First-principles data

trigonal PbCdSnTe3 in #156, (11-20) facet, 6.6 Å film; DFT (PBEsol) (remark: doubtful: the cell's symmetry or starting geometry may have kept it from a lower structure); calculated minimum direct band gap: 0.440 eV
orthorhombic Ga5As4Sb in #44, (010) facet, 10.2 Å film; PBE+D3; calculated minimum direct band gap: 0.616 eV
tetragonal lithium aluminum oxide in #92, (001) facet, 4.7 Å film; DFT-LDA; calculated minimum direct band gap: 3.490 eV
orthorhombic PZT 50/50 in #38, (010) facet, 4.0 Å film; DFT-LDA; calculated minimum direct band gap: 1.254 eV